At the LAK level, Li2Cd3SiAs4 in I-42m shows a theoretical Eg,dir − Eg (LAK) of 0.00 eV.

According to LAK, rhombohedral CuTaBr₃Cl₃ in R3 has a theoretical Eg,dir − Eg (LAK) of 0.08 eV.